Simulation summary

| Crystal | Symmetry | Theory | Shear modulus G [GPa] | Tensile modulus [GPa] | Poisson ratio (ν) | Density [g/cm³] | Bulk modulus [GPa] | AU | experiment |
|---|---|---|---|---|---|---|---|---|---|
| PrCuO2 | R-3m | r²SCAN | 27.3 | 75.9 | 0.39 | 5.55 | 112 | 4.3 | - |
| monoclinic Ca2Cu2Si | C2/c, No. 15 | r²SCAN | 32.1 | 82.1 | 0.28 | 4.01 | 60.7 | 0.48 | - |
| La2YZrAs4 | P2/m | r2SCAN+rVV10 | 54.7 | 136 | 0.24 | 6.20 | 87.5 | 0.95 | - |
| hexagonal CaMgGe | P-62m, No. 189 | r²SCAN | 45.3 | 105 | 0.16 | 3.30 | 51.4 | 0.01 | - |
| trigonal Ti2Pd3Sn | P-3m1, No. 164 | r²SCAN | 23.4 | 66.8 | 0.43 | 9.00 | 151 | 14 | - |
| orthorhombic YTaN2 | Pnma, No. 62 | r²SCAN | 155 | 380 | 0.23 | 9.86 | 229 | 0.05 | - |
| cubic NiP3 | Im-3, No. 204 | r²SCAN | 83.7 | 206 | 0.23 | 4.25 | 127 | 0.03 | density 4.19 g/cm³ (CoAs3 type, 291 K) |
| tetragonal LaGa6Al | P4/mmm, No. 123 | r²SCAN | 21.9 | 59.5 | 0.36 | 6.07 | 70.9 | 12 | - |
| orthorhombic Y3RuO7 | Amm2, No. 38 | r²SCAN | 78.5 | 197 | 0.26 | 5.68 | 121 | 0.73 | - |
| trigonal CsYCdBr6 | P312, No. 149 | r2SCAN+rVV10 | 4.7 | 12.7 | 0.35 | 3.80 | 12.3 | 3.2 | - |
| monoclinic BaAg2GeSe2S2 | C2, No. 5 | r2SCAN+rVV10 | 17.6 | 46.7 | 0.32 | 5.42 | 40.8 | 0.62 | - |
| tetragonal LaAg2Au4 | I4/mmm, No. 139 | r²SCAN | 25.4 | 70.6 | 0.39 | 13.4 | 107 | 0.72 | - |